DFT results

Q: What does WC give for rhombohedral Mg5ZnO6 (space group #155) (+1% biaxial strain parallel to (0001))?
A: The energy relative to the unstrained cell is 1.742 meV/atom and the mean in-plane stress, positive in tension is 2.375 GPa.

Q: What does DFT (PBEsol) give for trigonal Hg3SSe2 (space group #156) (-1.6% [11-20] uniaxial strain)?
A: The energy relative to the unstrained cell is 0.808 meV/atom and the uniaxial stress, positive in tension is -0.613 GPa.